Simulation summary

Formula; Symmetry; Functional; Remark; Heat of formation [eV atom⁻¹]
BaAuSn; P63/mmc, hexagonal; OFR2; -; -0.73
cubic Ca2Sn; -; r2SCAN meta-GGA; -; -0.75
Ti2Al3Ag3; Pm, monoclinic; DFT-LDA; doubtful: it includes the strain energy of another functional's geometry; -0.22
NaBiW2O8; I-4; WC; -; -2.08